Task: estimate the RPBE//rev-vdW-DF2 result for the reaction Ru(chd)(CO)3* → Ru(chd)(CO)2* + CO* on Ru/Si-terminated CsCl-type RuSi(110) (chd: 1,3-cyclohexadiene) (remark: this method puts whole depositions too far uphill).
Answer: reaction energy with each species adsorbed separately -1.33 eV

Task: estimate the r2SCAN+rVV10//rev-vdW-DF2 result for the dissociation of adsorbed Ni(CH2CHCH2)2 into adsorbed Ni(CH2CHCH2) and CH2CHCH2 on the Si-terminated NiSi2(111) surface (remark: this method puts whole depositions too far uphill).
Answer: reaction energy with each species adsorbed separately -0.65 eV

Q: What does r2SCAN on r2SCAN+rVV10 geometries give for the reaction P-O + HCl → P-Cl + H-O of one molecule with one P-O bond in phosphosilicate glass with one P to eight Si (modelled as Si32P4O74) (lowest found in a search over such bonds) (remark: the same calculation in r2SCAN+rVV10 missed its lab check on reaction energies; the glass is a bond-switching model)?
A: The reaction energy ΔE referenced to the isolated molecule and the bare glass, negative if favorable is 0.04 eV.

Q: What does RPBE//rev-vdW-DF2 give for the reaction CNH* → CN* + H* on Si-terminated NbSi2(10-12) (remark: not checked against measurements)?
A: The reaction energy with each species adsorbed separately is 0.22 eV.

Task: estimate the r2SCAN+rVV10//rev-vdW-DF2 result for the bond-breaking step that turns adsorbed Hf(NH)Cl into adsorbed Hf(NH) plus chlorine adatom on Hf/N-terminated HfN(100) (remark: this method puts whole depositions too far uphill; the program warned about an electronic state).
Answer: reaction energy with each species adsorbed separately 0.88 eV

Task: estimate the rev-vdW-DF2 result for HF* → F* + H* on F-precovered Rh(111) (13.9 F atoms/nm²) (1.01 nm² cell) (remark: not checked against measurements; an adsorbed state may be short-lived; an adsorbed atom has sunk below the surface; the products may have a lower form, or attract).
Answer: reaction energy with each species adsorbed separately 2.17 eV

Task: estimate the optB88-vdW//rev-vdW-DF2 result for the reaction cyclo[CCCHCHCHCH]* → CHCHCHCHCC* on Si-terminated tetragonal WSi2(112) (remark: not checked against measurements; the surface itself rearranges).
Answer: reaction energy with each species adsorbed separately 0.60 eV

Task: estimate the RPBE//rev-vdW-DF2 result for the reaction Al(acac)* → Al* + acac* on Ni(111) (acac: acetylacetonate) (remark: this method puts whole depositions too far uphill).
Answer: reaction energy with each species adsorbed separately 2.59 eV

Task: estimate the r2SCAN+rVV10 result for the reaction B-N + HF → B-F + H-N of one molecule with one B-N bond in amorphous SiBCN with 8% H (modelled as Si28B24N54C8H10) (at one 1.46 Å bond picked as typical, with the attacked B bonded to 3 N, and the leaving N to 1 B and 2 Si at angles of 81° and 83° to the bond) (remark: this method missed its lab check on reaction energies; the glass is a bond-switching model; other bonds change too; this glass's gap and easiest reactions may be those of defects).
Answer: reaction energy ΔE referenced to the isolated molecule and the bare glass, negative if favorable -1.11 eV

Q: What does r2SCAN+rVV10 give for the etch step *MoF3 + *F → MoF4(g) (the Mo is an adatom, and takes F from the terrace) on Mo(110) bearing 8.0 terrace F per nm² (1.12 nm² cell) (remark: not checked against measurements; the open-shell product is less sure)?
A: The ΔE_rxn including desorption of the products is 3.84 eV and the desorption energy (E_des) of the gas-phase product is 4.07 eV.

Task: estimate the rev-vdW-DF2//r2SCAN+rVV10 result for the reaction CH3* + H* → CH4(g) (recombinative desorption) at two neighbouring atoms of a step's edge (C-CH3 and C-H) on 4H-polytype SiC, (0001) surface with bilayer steps, remaining dangling bonds terminated by H (2.62 nm² cell) (remark: not checked against measurements; its electronic state is in doubt).
Answer: reaction energy to the adsorbed products, before desorption 2.96 eV and E_des of the gaseous product 0.14 eV

Task: estimate the r2SCAN+rVV10//rev-vdW-DF2 result for the reaction Ru(cymene)(tmm)* → Ru(cyclo[C(C(CH3)2)CHCHC(CH3)CHCH])(tmm)* + H* on Ru(0001) (cymene: p-cymene, tmm: trimethylenemethane) (remark: this method puts whole depositions too far uphill).
Answer: reaction energy with each species adsorbed separately -3.39 eV

Q: What does r2SCAN+rVV10//rev-vdW-DF2 give for the reaction CH3CHNCH3* → CH3CNCH3* + H* on Si-terminated IrSi(011) (axes b < a < c) (remark: not checked against measurements)?
A: The reaction energy with each species adsorbed separately is -0.53 eV.

Q: What does rev-vdW-DF2//r2SCAN+rVV10 give for the reaction Mo(CO)6 → Mo(CO)5* + CO on amorphous Ta2O5 film surface with an areal OH density of 4.7/nm² (1.27 nm² cell) (remark: not checked against measurements; one patch of a glass that a learned potential made; the slab has a lower form)?
A: The ΔE_rxn (separated reactants → adsorbed products) is 0.05 eV, the net reaction energy with reactants and products at infinite separation is 0.31 eV and the product desorption energy is 0.26 eV.

Task: estimate the r2SCAN+rVV10//rev-vdW-DF2 result for the reaction Al(N(CH3)2)3F* → Al(N(CH3)2)3* + F* on Al/Rh-terminated RhAl(110) (remark: this method puts whole depositions too far uphill).
Answer: reaction energy with each species adsorbed separately 0.59 eV

Task: estimate the HSE06-D3(BJ)//r2SCAN+rVV10 result for the reaction H* + H* → H2(g) (recombinative desorption) at neighbouring atoms of two dimers in one row (Si-H and Si-H) on H-covered Si0.25Ge0.75(001), 2×1 reconstructed (2.51 nm² cell) (remark: not checked against measurements; one random arrangement of the alloy).
Answer: overall reaction energy, products separated 2.35 eV, reaction energy to the adsorbed products, before desorption 2.28 eV and E_des of the gaseous product 0.08 eV